Calculated properties

r²SCAN+rVV10 gives R-3 CaSnO3(0001) with a R-3m GeSb2Te4(0001) overlayer a work of separation of 0.344 J/m², a shortest distance across of 3.32 Å and an interface dipole of 1.11 eV. r²SCAN+rVV10 predicts that Fm-3m TaC(100) on Pm-3m ZrIr3(100) has a work of separation of 3.82 J/m², a shortest distance across of 2.21 Å and a contact potential of -1.63 eV. r²SCAN+rVV10 gives I4mm Pb2ZrTiO6(110) [perovskite (100)] on I-42d MgGeAs2(001) a work of separation of 1.09 J/m², a shortest distance across of 2.00 Å and an interface dipole of -1.28 eV. r²SCAN+rVV10 gives Im-3m Cr(110) on Imma BaAg2(011) a work of separation of 1.98 J/m², a shortest distance across of 2.59 Å and a contact potential of 2.62 eV. r²SCAN+rVV10 gives Pnma CaTiO3(100) with a F-43m GaSb(110) overlayer a work of separation of 0.434 J/m², a shortest distance across of 1.91 Å and an interface dipole of 0.711 eV. r²SCAN+rVV10 predicts that Pbcn Rh2O3(010) with a Pnma NaMgF3(001) overlayer, coincidence cell 3 has a work of separation of 2.05 J/m², a shortest distance across of 2.04 Å and an interface dipole of -1.18 eV. r²SCAN+rVV10 predicts that P4/nbm BaAl2Te4(100) with a C2/m BiSe2(10-1) overlayer has a work of separation of 0.323 J/m², a shortest distance across of 3.19 Å and an interface dipole of 0.240 eV. r²SCAN+rVV10 gives Fdd2 Y3Ge5(001) with a Fm-3m VN(100) overlayer a work of separation of 1.49 J/m², a shortest distance across of 2.05 Å and a contact potential of -0.596 eV. r²SCAN+rVV10 predicts that Fd-3m Si(100) with a P4_2/nmc Zn3P2(001) overlayer has a work of separation of 1.83 J/m², a shortest distance across of 2.27 Å and an interface dipole of -0.438 eV. r²SCAN+rVV10 predicts that I-42d CuGaS2(101) with a R-3m NaN3(11-20) overlayer, coincidence cell 2 has a work of separation of 0.555 J/m², a shortest distance across of 2.00 Å and an interface dipole of -1.28 eV. r²SCAN+rVV10 predicts that I4/mmm HfH2(101) with an I4/mmm In(101) overlayer, coincidence cell 2 has a work of separation of 1.80 J/m², a shortest distance across of 2.75 Å and a contact potential of 0.165 eV. r²SCAN+rVV10 predicts that Cmcm ZrSi2(010) with a Pnma Cr3C(011) overlayer has a work of separation of 4.83 J/m², a shortest distance across of 2.32 Å and a contact potential of -0.759 eV. r²SCAN+rVV10 gives P2_1/c TaON(100) with a P4/nmm Ba2OTe(001) overlayer a work of separation of 0.752 J/m², a shortest distance across of 2.70 Å and an interface dipole of -1.32 eV. r²SCAN+rVV10 gives I-42d MgGeAs2(001) with an Imma Zn2SnO4(001) [spinel (100)] overlayer a work of separation of 1.55 J/m², a shortest distance across of 1.92 Å and an interface dipole of -1.60 eV. r²SCAN+rVV10 predicts that Pm-3m TlBr(110) with a P-4m2 InGaP2(112) [zincblende (110)] overlayer has a work of separation of 0.622 J/m², a shortest distance across of 2.65 Å and an interface dipole of 0.802 eV. r²SCAN+rVV10 predicts that R3m MoS2(0001) with an I-4 ZnAl2Se4(100) overlayer has a work of separation of 0.165 J/m², a shortest distance across of 3.38 Å and an interface dipole of -0.118 eV.